DFT results

Compound & Case & Functional & Reacting Co-N bond length in reactant 1 [Å] & Mayer bond index for the Co-N bond that reacts in the first reactant & q$_{Hirshfeld}$(Co) in the first reactant [e] & d(Al–C) of the reacting bond in the second reactant [Å] & MBO of the reacting Al–C bond in reactant 2 & Hirshfeld atomic charge q(Al) in the second reactant [e] \\
\hline
gas-phase ligand exchange Co(Me-amd)2 + Al(CH3)3 → Co(Me-amd)(CH3) + Al(Me-amd)(CH3)2 & Me-amd: N,N'-dimethylacetamidinate & ωB97X-D3(BJ) & 2.03 & 1.08 & 0.37 & 1.96 & 1.05 & 0.59 \\